Computed values

According to PBEsol, Sc4Co2Cu (R-3m, No. 166) has a volume of 16.8 A^3/atom.

According to PET-MAD-S 1.6+D3(BJ) (machine-learned potential), C2Cl4N3P (Cmcm, No. 63) (under 8 GPa) has a minimum optical phonon frequency ω_min at the Γ point (imaginary modes negative) of 44.77 cm-1.

According to r²SCAN, indium monosulfide (Pnnm, No. 58) has a median energy of optical transitions of 4.637 eV.

According to GW (G₀W₀@r²SCAN), BaCuBiS3 (P21/m, No. 11) (+1.5% [010] uniaxial strain, lateral dimensions fixed) has a calculated direct gap Eg,dir of 1.396 eV.

According to PET-MAD-S 1.6+D3(BJ) (machine-learned potential), LaFCl2 (R3m) (+1% uniaxial strain along [1-100]) has an E_strained − E_unstrained of 0.558 meV per atom and a longitudinal stress in uniaxial tension (+) or compression (−) of 0.770 GPa.

According to optB88-vdW, Ni8Si (I4/mmm, No. 139) has an electronic density of states near the Fermi level (within about 0.2 eV) of 1.242 states/eV per atom, a spin polarization near EF of -41.76 % and a maximum local spin moment of 0.314 μB.

According to SCAN0, La5AgSe8 (I-4, No. 82) has a calculated direct gap Eg,dir of 3.327 eV.

According to DD-RSH-CAM, tetrafluorobenzene (P21/c, No. 14) (under 6 GPa) has a calculated direct gap Eg,dir of 7.189 eV.

At the HSE06+D3 level, Ga2Te2S3 (C2/m) (remark: doubtful) shows a hole effective mass (harmonic mean over directions) of 0.234 m0.

At the r²SCAN+D3(BJ) level, LaFBr2 (R3m, No. 160) (remark: doubtful) shows an electron band mass of 2.76 m0.

At the HSE06 level, Cs2CdSbH (P21/m) (on the lattice of Cs2CdAsH) shows an electron band mass of 0.52 m0.

According to PBEsol, InAl3O6 (C2/m, No. 12) has a calculated direct gap Eg,dir of 3.317 eV.

At the LAK level, Mg2Ti2Ir2InAl (P-4m2, No. 115) (+1% biaxial (001) strain at constant perpendicular cell length) shows a hole effective mass (harmonic mean over directions) of 0.658 m0 and a median energy of optical transitions of 2.793 eV.

According to PBEsol, GdCu2 (Imma) (+3% biaxial strain in the (001) plane, other dimensions held) has an electronic density of states near the Fermi level (within about 0.2 eV) of 0.746 states/eV per atom, a spin polarization near EF of -12.86 %, a maximum local spin moment of 7.024 μB and a mean biaxial stress (tension positive) of 4.854 GPa.

According to r²SCAN+rVV10, C6H4F8N2O6 (P-1, No. 2) (-0.5% [100] uniaxial strain) (remark: doubtful) has a hole effective mass (harmonic mean over directions) of 4.740 m0.

According to HSE06, CrAl8 (I4/mmm, No. 139) has an electronic density of states near the Fermi level (within about 0.2 eV) of 0.379 states/eV per atom, a spin polarization near EF of 9.29 % and a maximum local spin moment of 3.765 μB.